When CdSnSe2 (space group P4mm) (on the lattice of CdSnS2) is calculated with rev-vdW-DF2, the mean nearest-neighbour (NN) spacing is 2.780 Å and the avg. NN distance at the Se site (4 neighbors) is 2.819 Å.
We ran DFT-PBE on tetragonal Co4Hf4Si7 (cobalt hafnium silicide) (space group I4/mmm, no. 139) (under biaxial strain of +3% in the (001) plane, other dimensions fixed) and found that its mean nearest-neighbour (NN) spacing is 2.529 Å, its minimum distance from Si to its nearest neighbors is 2.413 Å and its longest Si–X distance (X = first-shell neighbor) is 2.900 Å.
We ran DFT-PBE on tetragonal Ru-Co-Ni compound RuCoNi (space group I4mm, no. 107) (at the lattice parameters of FeCoNi) and found that its mean nearest-neighbour (NN) spacing is 2.477 Å and its avg. NN distance at the Ru site (12 neighbors) is 2.529 Å.
When CdMg2ZnO4 (space group Pm) (+1.12% shear strain between [010] and [001]) is calculated with DFT-PBEsol, the mean nearest-neighbour (NN) spacing is 1.989 Å, the minimum distance from O to its nearest neighbors is 1.929 Å and the longest O–X distance (X = first-shell neighbor) is 2.213 Å.
We ran DFT-r2SCAN on cubic Mg3CuO4 (magnesium copper oxide) (space group Pm-3m, no. 221) (under biaxial strain of +1% in the (001) plane, other dimensions fixed) and found that its mean nearest-neighbour (NN) spacing is 2.096 Å, its minimum distance from Cu to its nearest neighbors is 2.096 Å and its longest Cu–X distance (X = first-shell neighbor) is 2.117 Å.
When Ga5As4Sb (space group Cm) (+3% uniaxial strain along [010], other dimensions held) is calculated with DFT-PBEsol, the mean nearest-neighbour (NN) spacing is 2.480 Å, the minimum distance from Sb to its nearest neighbors is 2.620 Å and the longest Sb–X distance (X = first-shell neighbor) is 2.638 Å.
We ran DFT-PBEsol on monoclinic Mg4CdZnAs4 (magnesium cadmium zinc arsenide) (space group Pm, no. 6) (under biaxial strain of -1.5% in the (100) plane, other dimensions fixed) and found that its mean nearest-neighbour (NN) spacing is 2.610 Å, its minimum distance from Cd to its nearest neighbors is 2.652 Å and its longest Cd–X distance (X = first-shell neighbor) is 3.030 Å.
We ran DFT-PBEsol on trigonal Pb3SnNb2O9 (lead tin niobium oxide) (space group P-3m1, no. 164) (at the lattice parameters of Ba3SnNb2O9) and found that its mean nearest-neighbour (NN) spacing is 2.103 Å and its mean radius of the first coordination shell around the lead site is 2.825 Å.
When tetragonal SiTi (space group I-4m2, no. 119) (at the lattice parameters of SiSn) is calculated with DFT-PBE, the mean nearest-neighbour (NN) spacing is 2.784 Å and the avg. NN distance at the Ti site (6 neighbors) is 2.877 Å.
We ran PBE+D3(BJ) on Bi2AsSe3 (space group P3m1) (on the lattice of Bi2SbSe3) and found that its mean nearest-neighbour (NN) spacing is 2.871 Å and its mean radius of the first coordination shell around the arsenic site is 2.825 Å.
We ran rev-vdW-DF2 on rhombohedral GeSb2Se2Te2 (space group R3m, no. 160) (under biaxial strain of +1.6% in the (0001) plane, other dimensions fixed) and found that its mean nearest-neighbour (NN) spacing is 2.899 Å, its minimum distance from Te to its nearest neighbors is 2.840 Å and its longest Te–X distance (X = first-shell neighbor) is 3.208 Å.
When tetragonal Pb4C3Ge (space group P-4m2, no. 115) (under biaxial strain of +2% in the (001) plane, other dimensions fixed) is calculated with DFT-r2SCAN, the mean nearest-neighbour (NN) spacing is 2.411 Å, the minimum distance from Ge to its nearest neighbors is 2.743 Å and the longest Ge–X distance (X = first-shell neighbor) is 2.743 Å.
When rhombohedral BiMnO3 (bismuth manganese oxide) (space group R3m, no. 160) (under biaxial strain of -3% in the (11-20) plane, other dimensions fixed) is calculated with DFT-PBE, the mean nearest-neighbour (NN) spacing is 2.001 Å, the minimum distance from O to its nearest neighbors is 1.922 Å and the longest O–X distance (X = first-shell neighbor) is 2.269 Å.
When tetragonal Ga4PBi2Sb (space group I-42m, no. 121) (+4.5% [001] uniaxial strain, lateral dimensions fixed) is calculated with DFT-PBEsol, the mean nearest-neighbour (NN) spacing is 2.548 Å, the minimum distance from P to its nearest neighbors is 2.434 Å and the longest P–X distance (X = first-shell neighbor) is 2.434 Å.
We ran DFT-PBE on GdAuIn (space group P-62m) (+4.5% shear strain between [11-20] and [0001]) and found that its mean nearest-neighbour (NN) spacing is 2.933 Å, its minimum distance from Au to its nearest neighbors is 2.816 Å and its longest Au–X distance (X = first-shell neighbor) is 3.190 Å.
We ran DFT-PBEsol on a sheet of TiSSe (at the lattice parameters of SnSSe) and found that its mean nearest-neighbour (NN) spacing is 2.483 Å, its distance between the outermost atomic planes is 2.892 Å and its avg. NN distance at the Ti site (6 neighbors) is 2.538 Å.